Computed values

- elementary step cyclo[C(CH)CCCHCH(O)]* + O* -> cyclo[C(CH)CCCCH(O)]* + OH* on the Ir(100) surface: rev-vdW-DF2 (remark: this method missed its lab check) ETS − EIS, with the reactants adsorbed separately as the initial state 1.46 eV
- reaction MoCp2Cl2* + O* → MoCpCl2* + cyclo[CH(O)CHCHCHCH]* on Mo(110) precovered with 9.1 O per nm², periodic surface cell of 1.75 square nanometres: optB88-vdW//rev-vdW-DF2 (remark: the same calculation in rev-vdW-DF2 missed its lab check on clean surfaces' barriers; the barrier may be far too high, as the path may not begin at the reactant's lowest pose; only an estimate, as no saddle converged) ETS − EIS, with the reactants adsorbed separately as the initial state 1.08 eV
- SiCl(a) + H(a) → HCl(a) + Si(a) on Rh(211): rev-vdW-DF2 (remark: this method missed its lab check; a lower path, on which other bonds change too, may exist; the path's real top is probably higher; probably too high; only an estimate, as no saddle converged; a reactant or product has no intact minimum) ETS − EIS, with the reactants adsorbed separately as the initial state 2.85 eV
- Ru(acac)3(a) + H(a) = Ru(acac)2(a) + Hacac(a) on Ru(10-11), Hacac: acetylacetone (enol), acac: acetylacetonate: rev-vdW-DF2 (remark: this method missed its lab check; close to its periodic image, so may depend on the cell's size; the saddle is only one stage's, and another may be higher; the barrier may be far too high, as the path may not begin at the reactant's lowest pose; DFT didn't follow the whole path) ETS − EIS, with the reactants adsorbed separately as the initial state 1.47 eV